Calculated properties

Formula & Theory & Density [g/cm³] & Energy above competing phases [meV/atom] & Cohesive energy [eV/atom] \\
\hline
anti-Ruddlesden-Popper Na$_4$OI$_2$ & r2SCAN & 3.50 & -13 & 2.84 \\